Within PBEsol, ZrNb3C2P2 (P3m1) is found to have a ΔH_f of -1.0 eV atom⁻¹.

Within r2SCAN+D4, CaCu2O4 (Pmna) (remark: doubtful: it includes the strain energy of another functional's geometry) is found to have a ΔH_f of -1.5 eV atom⁻¹.

Within N12, V3CuAg (Cmcm, no. 63) is found to have a ΔH_f of 0.2 eV atom⁻¹.

ScAlPAs (Cm, no. 8) was studied in LDA, where its ΔH_f equals -0.7 eV atom⁻¹.

CsInI2 (C2/c, no. 15) was studied in LDA (remark: doubtful: it relaxed to a cell whose proportions differ from the given one's by over 8%), where its ΔH_f equals -1.3 eV atom⁻¹.

Ag2PbSeTe2 (Cmc2_1, no. 36) was studied in r2SCAN, where its ΔH_f equals -0.1 eV atom⁻¹.

Within HSE06, Zr6C2O (P-31m) is found to have a ΔH_f of -1.1 eV atom⁻¹.

Within r2SCAN+SOC, InGa5P3Bi3 (P3m1, no. 156) (remark: doubtful: it includes the strain energy of another functional's geometry) is found to have a ΔH_f of -0.1 eV atom⁻¹.

Within PBEsol, CaMgGa2Al (I-4m2) is found to have a ΔH_f of -0.4 eV atom⁻¹.

AuIrS2 (R-3m, no. 166) was studied in PBEsol, where its ΔH_f equals -0.3 eV atom⁻¹.

Within WC, SrNi2Cu3 (P6/mmm) is found to have a ΔH_f of 0.0 eV atom⁻¹.

ScZnIn2 (P4/mmm) was studied in TPSS (remark: doubtful: it includes the strain energy of another functional's geometry), where its ΔH_f equals -0.3 eV atom⁻¹.

BaCuAlSi2 (I-4m2, no. 119) was studied in HSE06, where its ΔH_f equals -0.3 eV atom⁻¹.

SrPdCu4 (P-6m2, no. 187) was studied in optB86b-vdW, where its ΔH_f equals -0.2 eV atom⁻¹.

Within LDA, Sc2SbSe (R-3m, no. 166) is found to have a ΔH_f of -1.4 eV atom⁻¹.

Within PBEsol, KTaF6 (R-3m) is found to have a ΔH_f of -3.3 eV atom⁻¹.